Computed values

Compound, Space group, Functional, Mean Fermi velocity [10⁵ m/s]
Y2PtAg, P4/mmm, r²SCAN+SOC, 6.139